Au2HgSiS3Se (space group Cm)
functional: DFT (PBEsol)
remark: doubtful
elastic Debye temperature: 120.6 K

Cd3In (space group Pm-3m, #221), +1.6% biaxial strain in the (001) plane
functional: r2SCAN meta-GGA
lowest optical phonon at the zone centre (negative if imaginary): 47.31 cm⁻¹

NiAuAgIn2 (space group P3m1, #156)
functional: PET-OMat-S (machine-learned potential)
bulk modulus: 85 GPa

C16H12Se2 (space group P21/c)
functional: HSE06+D3
computed smallest direct gap: 2.316 eV
hole mass (harmonic mean over directions): 3.865 m_e

Fe2CrMn (space group Fm-3m)
functional: r2SCAN meta-GGA
remark: doubtful
elastic constant C12: 85.57 GPa
elastic constant C44: 56.93 GPa
largest spin moment on one atom: 2.976 μB
Poisson's ratio (Hill average): 0.342
longitudinal speed of sound in a polycrystal: 4.361 km/s
transverse speed of sound in a polycrystal: 2.136 km/s

C16H11BrO (space group P21/c, #14), at 2 GPa
functional: rVV10
remark: doubtful: the cell isn't fully relaxed
mean electron effective mass: 5.74 m_e

Pt2Ni2Ge3Si (space group Pm, #6)
functional: r2SCAN meta-GGA
formation energy: -0.43 eV/atom

Fe2CrCSn (space group P4/mmm, #123)
functional: r2SCAN meta-GGA
lattice constant a: 3.902 Å
lattice constant c: 4.059 Å
density: 7.911 g/cm³
mean distance to the nearest neighbour: 2.128 Å

BiAlO3 (space group P21/m, #11)
functional: HSE06 hybrid DFT
formation energy: -2.11 eV/atom

Sc2RuNi (space group P4/mmm, #123)
functional: DFT (PBEsol)
formation energy: -0.56 eV/atom

Pb2TeSe (space group P4mm, #99)
functional: TM
density of states within about 0.4 eV of the Fermi level: 0.295 states/eV per atom

Au5Al2 (space group C2/c)
functional: r2SCAN meta-GGA
density of states within about 0.4 eV of the Fermi level: 0.261 states/eV per atom

Ag4Hg2SiGeSe4Te4 (space group C2, #5)
functional: MACE-MPA-0 (machine-learned potential)
volume: 30.2 Å³/atom

SrBa4Se4S (space group Immm, #71), on the lattice of SrPb4Se4S
functional: r2SCAN meta-GGA
computed band gap: 2.05 eV

NbSBr2 (space group C2, #5)
functional: HSE06+D3
computed band gap: 1.73 eV

MgSc3O (space group Pm-3m, #221)
functional: vdW-DF3-opt2
density of states within about 0.2 eV of the Fermi level: 0.565 states/eV per atom